K3AcPu2O9 in P3m1, #156
functional: r2SCAN shifted to the HSE06 gap
ordinary refractive index at 589 nm: 2.20
c-axis refractive index at 589 nm: 2.21

Tl2Cd3Cl8 in C2/m, #12
functional: r2SCAN+rVV10 shifted to the HSE06 gap
index of refraction for b-polarized light (589 nm): 1.89
refractive index at 589 nm at 7° to the c axis: 1.90
RI at 589 nm (almost normal to the bc plane): 1.93

ZnMn3O6 in P21/c, #14
functional: r2SCAN+U shifted to the HSE06 gap
n(589 nm) at 58° from the a axis: 2.38
index of refraction for b-polarized light (589 nm): 2.60
refractive index at 589 nm at 28° to the c axis: 2.69

SnS2 in Ibam
functional: r2SCAN+rVV10 shifted to the HSE06 gap
index of refraction along a at a wavelength of 589 nm: 2.33
index of refraction for b-polarized light (589 nm): 2.27
c-axis refractive index at 589 nm: 2.57
experiment: SnS2 (P-3m1): refractive index = 2.85 (in the basal plane), refractive index = 2.16 (along c)

CsDyVBr6 in P312, #149
functional: r2SCAN+U+rVV10 shifted to the HSE06 gap
ordinary refractive index at 589 nm: 1.77
c-axis refractive index at 589 nm: 1.76

Na2TcI6 in R-3, #148
functional: r2SCAN+rVV10 shifted to the HSE06 gap
ordinary refractive index at 589 nm: 3.16
c-axis refractive index at 589 nm: 3.45

C10H11Br2CuNO5S in P-1
functional: r2SCAN+rVV10 shifted to the HSE06 gap
refractive index at 589 nm at 47° to the c axis: 1.58
RI at 589 nm (vibration direction 16° from b): 1.90
refractive index at 589 nm at 45° to the c axis: 1.99

Mg6Sn2Si in Immm, #71
functional: r2SCAN shifted to the HSE06 gap
index of refraction along a at a wavelength of 589 nm: 5.48
index of refraction for b-polarized light (589 nm): 5.52
c-axis refractive index at 589 nm: 5.55